First-principles data

Calculations on AcNiF6 (C2/m, no. 12) with r2SCAN+U yield a μ_0M_s of 0.12 T.

With r²SCAN, we obtain for ScNb (P2_1/m, no. 11) a reflectance at 450 nm of 62 %, a reflectance at 550 nm of 61 %, a reflectance at 633 nm of 61 % and a reflectance at 650 nm of 61 %.

Calculations on Mn2Ti2O7 (C2/m, no. 12) with HSE06 yield a computed electronic band gap of 1.60 eV.

With r²SCAN, we obtain for LiRaBS3 (P21/c) a ΔE_hull of 0.0 meV atom⁻¹, an E_coh per atom of 4.48 eV atom⁻¹, a density ρ of 4.14 g/cm^3 and a formation enthalpy with spin-orbit coupling of -1.467 eV atom⁻¹.

Calculations on La2RhAgIn (P2_1/m, no. 11) with r²SCAN yield a plasma frequency ω_p of 2.45 eV, a r.m.s. Fermi speed of 2.92 ×10⁵ m/s, a ρ·λ of 26.5 ×10⁻¹⁶ Ω m², a smallest principal plasma frequency of 1.91 eV, a maximum plasma frequency of 3.12 eV and a resistivity–mean free path product along the best axis of 18.3 ×10⁻¹⁶ Ω m².

Calculations on LaNi5Zn7 (Imm2, no. 44) with r²SCAN yield a reflectance at 450 nm of 55 %, a reflectance at 550 nm of 59 %, a reflectance at 633 nm of 61 % and a reflectance at 650 nm of 61 %.

Calculations on ordered Ba0.5Sr0.5Sb (Cm, no. 8) with r2SCAN+rVV10 yield an electric field gradient (EFG) V_zz at barium nuclei of 6.45 ×10²¹ V/m², a Ba quadrupolar asymmetry parameter η_Q of 0.03, an absolute value of eQV_zz/h at the barium nucleus of 36.8 MHz, a highest Ba NQR frequency of 18.4 MHz, an electric field gradient (EFG) V_zz at strontium nuclei of 2.46 ×10²¹ V/m² and a Sr quadrupolar asymmetry parameter η_Q of 0.43.

Calculations on ZnZr8N4 (I4/m, no. 87) with r²SCAN yield an elastic stiffness C11 of 215 GPa, an elastic stiffness C12 of 133 GPa, an elastic stiffness C13 of 74.9 GPa, an elastic stiffness C33 of 315 GPa, an elastic stiffness C44 of 108 GPa and an elastic stiffness C66 of 54.8 GPa.